Formula, Space group, System, Functional, Remark, Result
F-43m AlAs host with cadmium incorporated at 1.56% of the aluminum lattice positions (3.4×10²⁰ cm⁻³), -, "regularly spaced neutral dopants, constrained to the pristine r2SCAN cell, no SO coupling", TASK on r2SCAN geometries, not checked against measurements, computed band gap of the undoped host 2.451 eV
Mn-doped Σ5 (001) twist grain boundary of bcc Mo, -, "on Mo sites, solute coverage 2.01 atoms/nm²", LDA + Landauer transport, the same calculation in r2SCAN missed its lab check on pure metals' clean boundaries; what a magnetic solute adds depends strongly on the functional; the functionals differ on the solute's moment; may not be converged; its magnetic state is unsure, specific resistance added to the clean boundary's 0.010 fΩ m²; specific resistance 1.06 fΩ m²; mean electron reflection probability 57.7 %; Landauer conductance per area 0.5444 ×10¹⁵ S/m²
AlN (aluminum nitride), -, "substitutional C on the N site next to an Al vacancy, N↑ − N↓ equivalent to 1 μB at q = +1 and 0 μB at q = 0, higher-lying local minimum at q = +1", r2SCAN, it has rearranged away from the named sites; one charge is never the lowest (negative U); the same atoms are lower as another defect; such energies were too low in their lab check, vertical emission energy if radiative (electron capture at charge +1) 2.45 eV; vertical photoionization energy (electron release from charge 0) 4.11 eV; vertical emission energy if radiative (hole capture at charge 0) 0.80 eV; vertical photoionization energy (hole release from charge +1) 2.46 eV
amorphous In-Ga-Zn oxide (In:Ga:Zn = 1:3:2), -, "O atom (of a hydroxyl; neighbours Zn at 1.95 Å (which has 5 O), In at 2.10 Å (6 O); H at 0.983 Å; 0.98 Å from the defect) at interstitial H (charge +1; as a hydroxyl; nearest metals Zn at 2.3 Å, In at 2.6 Å, Ga at 2.8 Å, Zn at 2.9 Å and Ga at 2.9 Å), 1 eV broadening, energy scale calibrated to ZnO's measured peak", r2SCAN with half a core hole, such values missed their lab check; a learned potential made the glass; includes a lasting rearrangement of the glass, onset of the O K-edge absorption (where the cross-section reaches 0.25 Mb) 533.68 eV; centroid of the O K-edge absorption (over 528 to 548 eV) 540.18 eV; peak energy of the O K-edge absorption (1st of 2 peaks) 537.1 eV; peak energy of the O K-edge absorption (2nd of 2 peaks) 539.4 eV
CH3CCHCCH on Al-terminated NiAl(100), -, -, rev-vdW-DF2, -, net Bader charge on the adsorbate -3.45 e; work function change on adsorption (one adsorbate per 1.0 nm²) -0.10 eV; highest harmonic wavenumber of the adsorbate 2959 cm-1
"hydroxylated monoclinic HfO2(-111), with 2.3 terminal OH and 2.3 bridging OH per nm²", -, "ordered monolayer of the silanetriol C12H28O3Si (O-H* + R-Si(OH)3 → O-Si(OH)2R* + H2O, R = dodecyl), 4.58 molecules per nm², 2 per cell", r2SCAN+rVV10 on rev-vdW-DF2 geometries, not checked against measurements; the silanes aren't cross-linked, "reaction energy per molecule (from the uncoated surface and the gas, negative if favourable) -2.03 eV"
non-crystalline In-Zn oxide of metal composition In:Zn = 1:1, -, "O atom (bonded to 1 In and 3 Zn; 3.49 Å from the defect) at an O vacancy (charge 0; the missing O was bonded to 2 In and 2 Zn; nearest metals In at 1.4 Å, Zn at 1.7 Å, In at 2.6 Å, Zn at 2.7 Å and Zn at 3.0 Å)", HSE06 on r2SCAN geometries, such values missed their lab check; a learned potential made the glass; it may ionize in a larger cell, quadrupole coupling C_Q of ¹⁷O -3.49 MHz
"loss of one H atom from adsorbed (CH3)2NNH2 to the Ni(111) surface, leaving CH3N(CH2)NH2* and H*", -, -, harmonic transition-state theory on optB88-vdW//rev-vdW-DF2, the same calculation in rev-vdW-DF2 missed its lab check on barriers, "log10 of the forward rate constant in s⁻¹ (200 °C) 5.7; log10 of the forward rate constant in s⁻¹ (300 °C) 7.0; log10 of the forward rate constant in s⁻¹ (400 °C) 8.0; log10 of the backward rate constant in s⁻¹ (300 °C, per site at unit coverages) 6.4; log10 of the reaction probability per collision from the gas (300 °C) 0.0"
gaseous GaCl2(hmds), -, name: (bis(trimethylsilyl)amido)dichlorogallium, binary-encounter-Bethe (BEB) theory on Hartree-Fock orbitals with an ωB97M-V threshold, not checked against measurements, total electron-impact ionization cross section at 10 eV 0.145 Å²; total electron-impact ionization cross section at 12 eV 0.497 Å²; total electron-impact ionization cross section at 15 eV 3.02 Å²; total electron-impact ionization cross section at 20 eV 10.7 Å²; total electron-impact ionization cross section at 30 eV 21.7 Å²; total electron-impact ionization cross section at 50 eV 30.8 Å²
4H-silicon carbide, #186, "substitutional O on the C site next to substitutional Sc on the Si site, lowest formation energy configuration for each q", HSE06, not checked against measurements, "change in formation energy at a hydrostatic volume change of -1.5% (charge -1, Fermi level at the valence band top) 243 meV; change in formation energy at a hydrostatic volume change of +1.5% (charge -1, Fermi level at the valence band top) -241 meV; change in formation energy at -2% biaxial strain in the (001) plane (charge -1, Fermi level at the valence band top) 315 meV; change in formation energy at +2% biaxial strain in the (001) plane (charge -1, Fermi level at the valence band top) -518 meV; change in formation energy at -1% strain under uniaxial stress along [100] in the most favourable orientation (charge -1, Fermi level at the valence band top) -38 meV; change in formation energy at +1% strain under uniaxial stress along [100] in the most favourable orientation (charge -1, Fermi level at the valence band top) -144 meV"
gaseous Mn(NH2)(CO)3, -, name: amidotricarbonylmanganese, binary-encounter-Bethe (BEB) theory on Hartree-Fock orbitals with an ωB97M-V threshold, not checked against measurements, total electron-impact ionization cross section at 70 eV 12.8 Å²; total electron-impact ionization cross section at 100 eV 13.3 Å²; total electron-impact ionization cross section at 200 eV 11.6 Å²; total electron-impact ionization cross section at 500 eV 7.44 Å²; total electron-impact ionization cross section at 1000 eV 4.68 Å²
the reaction MoI4* + Si* → MoI3* + SiI* on Si-terminated Mo3Si(110) precovered with 8.9 Si per nm², -, 1.35 nm² cell, RPBE//rev-vdW-DF2, -, activation barrier from the separately adsorbed reactants 0.53 eV
Ruddlesden-Popper phase Sr5Ti4O13 with 2 La-for-Sr and 2 Na-for-Sr substitutions per 2 formula units, -, "lowest-energy arrangement found, stress-free, space group P1, axes of the ideal Ruddlesden-Popper cell with a ≤ b", LDA, "the same calculation in r2SCAN+rVV10 missed its lab check; the cell is polar, so this may be a frozen ferroelectric's response", soft-mode frequency along a 116 cm-1; soft-mode frequency along b 139 cm-1; soft-mode frequency along c 191 cm-1; soft-mode share of the ionic permittivity along a 0.10; soft-mode share of the ionic permittivity along b 0.20; soft-mode share of the ionic permittivity along c 0.15
vacuum-separated ZrO2 (100) slab containing 6 cation planes and constructed from the non-centrosymmetric orthorhombic structure (space group Pca2_1), -, "polar c axis, 1 × (3 O → 2 N) per 26 Å² cell on each surface", r2SCAN+rVV10, not checked against measurements; the bare film is only metastable, "energy change from the bare film (per 3 O replaced by 2 N, taking up NH3 and giving off H2O, negative if favorable) 5.426 eV; change in ionisation energy from the bare film (from the bulk band edge, mean of both faces) 0.22 eV"
cubic diamond (carbon), -, "Se on a lattice site, total magnetic moment 0 μB for q = +2 and 1 μB for q = +1", HISS, this method missed its lab check, transition level above valence band (+2/+1) 3.41 eV; transition level below conduction band (+2/+1) 2.61 eV
InN (indium nitride), -, "substitutional C on the N site, neutral charge state with 1 unpaired electron", r2SCAN, "rough, as its electronic state depends on the k-points; sensitive to a small gap between the defect's levels", stretching force constant between C and In (the nearest In) 8.2 eV/Å²; stretching force constant between C and In (the 2nd nearest In) 7.3 eV/Å²; stretching force constant between C and In (the 3rd nearest In) 6.1 eV/Å²; stretching force constant between C and In (the 4th nearest In) 4.3 eV/Å²
wurtzite-phase Al0.75Y0.25N (0001) layer between two grounded Ta-terminated TaC (111) contacts, -, "thickness: 8 cation planes, alloy ordering: zigzag chains of the minority cation, electrodes: B1 TaC strained to the film, model: abrupt, single-domain, interface: the one P points away from", r2SCAN+rVV10, not checked against measurements; the electrode is strained by up to 6.2%, areal density of contacts from the film's Y to the electrode's Ta 8.1 per nm²; shortest length of contacts from the film's Y to the electrode's Ta 3.24 Å; mean length of contacts from the film's Y to the electrode's Ta 3.27 Å
ScAl, #221, "Ag diffusion by exchange with a vacancy, substitutional on the Al site, paired with V_Al", RPBE on r2SCAN geometries, "not checked against measurements; the whole cell distorts, so it may depend on the cell's size; an upper bound; activation energies built on it missed their lab check", migration barrier (in all three dimensions) 2.39 eV; top of the highest hop in which the guest moves (above the lowest guest-vacancy pair) 2.10 eV
IrAl3, #194, "Na3As-type, uniaxial tension along [0001], other stress components relaxed", RPBE, -, true tensile stress (at 13.8% tensile strain) 22.2 GPa; true tensile stress (at 15% tensile strain) 22.0 GPa; true tensile stress (at 16.2% tensile strain) 21.6 GPa; true tensile stress (at 17.5% tensile strain) 21.0 GPa
aqueous cleavage of the Ti-N bond of Ti(OOH)(OH)2-NHTi(OH)3 (a cluster model of titanium nitride in peroxide) by H2O2 (keeping its O-O bond), -, "with 3 extra explicit water molecules and 1 M etchant, route where the new group first attaches to the metal", r2SCAN-D4/SMD//B3LYP-D4, "this method missed its lab check; includes the metal's uptake of water; the metal may hold too few waters; forms with a further bridge, which can be much lower, were left out", "Gibbs energy of the first transition state relative to the separated reactants (Ti-O forms, 25 °C) 25.1 kJ/mol; Gibbs energy of the first intermediate relative to the separated reactants (with the bond whole and a new group other than water on the metal, 25 °C) -2.5 kJ/mol; Gibbs energy of the second intermediate relative to the separated reactants (with the bond whole and a new group other than water on the metal, 25 °C) -39.6 kJ/mol; Gibbs energy of the third transition state relative to the separated reactants (H transfer, 25 °C) -39.4 kJ/mol; Gibbs energy of the third intermediate relative to the separated reactants (with the bond whole and a new group other than water on the metal, 25 °C) -64.1 kJ/mol"
Pt at the Σ5 (210)[001] symmetric tilt grain boundary in fcc Rh, -, "substituting for Rh 2.8 Å from the boundary plane, one solute atom per 0.81 nm²", r2SCAN, this method missed its lab check, segregation energy from a substitutional site in bulk Rh (negative if bound) -0.01 eV
ordered Hf0.5Zr0.5O2, #7, "substitutional Ti on the Hf site, total magnetic moment 0 μB for q = 0 and 1 μB for q = -1", HSE06, -, mass-weighted displacement ΔQ between the charge states (0/-1) 1.95 amu^½ Å; largest displacement of an atom between the charge states (0/-1) 0.17 Å
beta-silicon nitride, #176, "substitutional C on the Si site next to substitutional Ge on the Si site, charge -1, spin 1/2, about C1 symmetry, nucleus: Si with 4 N at 1.72 to 1.75 Å, 2.75 Å from the atom with the most spin", PBEsol on HSE06 geometries, -, net spin on the atom (in its Voronoi cell) 0.011 electrons
amorphous SiOₓ with x = 1.5 (modelled as Si44O66), -, "one NH3 molecule, at one cell's bottleneck, in a ring of 10 Si and 4 O atoms, centred 1.7 Å from the nearest atom of the undisturbed glass, closest contact H to O 1.98 Å", r2SCAN on r2SCAN+rVV10 geometries, "not checked against measurements; the glass is a bond-switching model; for the intact gas, which may also react with the glass; a lower path may be missing", "barrier to permeation (highest point of the easiest path through the glass, relative to the free gas) 0.80 eV; barrier to diffusion (highest point of the easiest path through the glass, relative to the lowest site) 1.26 eV"
wet-chemical oxidation of the Si-C bond of Si(OH)F2-CH3 (low-k organosilicate cluster model) by aqueous HO2⁻, -, "1 M etchant, +3 explicit H2O, multi-step oxidation", B3LYP-D4/C-PCM, this method missed its lab check, Gibbs energy rise at 25 °C (between the two points that set ωB97M-V's barrier) 102.0 kJ/mol
gas-phase dissociation ZrH(vinyl)3⁻ (rearranged) → Zr(vinyl)3 + H⁻, -, -, ωB97M-V//ωB97X-D3(BJ), not checked against measurements, dissociation energy at 0 K 2.67 eV
amorphous In-Ga-Zn oxide (In:Ga:Zn = 2:1:3), -, "In atom (bonded to 5 O at 2.10 to 2.28 Å), defect-free, quenched sample 7", r2SCAN, "such values missed their lab check, which had only other elements; a learned potential made the glass", quadrupole coupling C_Q of ¹¹⁵In 178 MHz; field-gradient asymmetry η 0.28
a-InGaZnO (In:Ga:Zn = 1:4:1), -, "O atom (bonded to 1 In, 1 Ga and 2 Zn at 1.82 to 2.24 Å), quenched, defect-free, sample ID 6", HSE06 on r2SCAN geometries, such values missed their lab check; a learned potential made the glass, quadrupole coupling C_Q of ¹⁷O -2.10 MHz
Si2N2O (disilicon dinitride oxide), #36, "substitutional Cr on the Si site, total magnetic moment 3 μB for q = -1 and 4 μB for q = -2", HSE06 + one-dimensional multiphonon theory, "depends on where the coupling is taken; such values missed their lab check badly, and real capture can be far faster", direct multiphonon capture cross-section at 300 K (electron capture at charge -1) 3.5e-19 cm²; direct multiphonon capture cross-section at 150 K (electron capture at charge -1) 2.7e-20 cm²; direct multiphonon capture cross-section at 450 K (electron capture at charge -1) 1.3e-18 cm²; direct multiphonon capture coefficient at 300 K (electron capture at charge -1) 6.1e-12 cm³/s; activation energy of the capture cross-section near 300 K (electron capture at charge -1) 0.09 eV
"bare Ge(100), with buckled dimers (p(2×2))", -, "C atom (in C9H17N2Zr; bonded to H, 2 C and Zr; one of 5 alike) of the adsorbed product of the step ZrCp(NMe2)3 → Zr(C5H5)(NMe2)2* + NMe2*, coverage 0.78 per nm²", r2SCAN on r2SCAN+rVV10 geometries, "the product may have lower forms; less sure, as electrons probably drifted into a level that the hole pulls down", "Bader charge of C (with the core hole, counting its charge) -1.28 e; adsorbate's gain of Bader electrons with the core hole (which overstates the charge transfer) 0.32"
the reaction AlI3* → AlI2* + I* on Al-terminated Al3Ta(110) precovered with 3.6 N(CH3)2 per nm², -, 1.4 nm² cell, harmonic transition-state theory on optB88-vdW//rev-vdW-DF2, "the same calculation in rev-vdW-DF2 missed its lab check on clean surfaces' barriers; the layer rearranges into a higher form than its reference, and a lower one may exist; no saddle, and the path may rise further; may be too fast, as any rise to the separated fragments isn't counted", "log10 of the reaction probability per collision from the gas (300 °C, if the layer doesn't block it) -0.2"
amorphous La2Si2O7, -, "reaction Si-O + H2 → Si-H + H-O of one molecule with one Si-O bond, at one 1.61 Å bond picked as typical, with the attacked Si bonded to 4 O, and the leaving O to 1 Si and 2 La at angles of 100° and 143° to the bond", r2SCAN+rVV10, "barely checked against measurements; a learned potential made the glass; probably about 0.2 eV too low, to judge by coupled cluster on molecules; the search is unsure in glasses with a metal; the attacked bond doesn't fully break", transition-state energy (relative to the free gas and the empty glass) 2.43 eV